Task: estimate the GGA-PBEsol result for the Pt₃RhSb₈ (0001) surface [R-3] (slab thickness = 11.1 Å).
Answer: specific surface energy 1.10 J/m2

Q: What does HISS give for the Ag₄BaSb₂ (100) surface [P4₂/mnm] (slab thickness = 8.5 Å) (remark: doubtful: it includes the strain energy of another functional's geometry)?
A: The specific surface energy is 0.56 J/m2.